Calculated properties

According to HSE06 ΔSCF on r2SCAN geometries, a Zn atom (with a share of the trapped electrons; neighbours O at 1.92, 1.94 and 2.02 Å; nearest metal In at 2.64 Å; 1.94 Å from the defect) at an O vacancy holding one H (charge -1; as H on metal; the missing O was bonded to 1 In, 1 Ga and 1 Zn; nearest metals In at 1.5 Å, Ga at 1.7 Å, Zn at 1.9 Å, Zn at 3.4 Å and Zn at 3.4 Å) in underdense amorphous InGaZnO4 of density 5.24 g/cm³ (remark: not checked against measurements; a learned potential made the glass; metals trap two of the electrons, and in HSE06 such forms are almost never as stable as charge +1; without the cell's charged background, about 0.2 eV higher per unit of positive charge) has a core-level Zn 2p binding-energy shift (relative to its element's mean in the defect-free film) of -0.27 eV.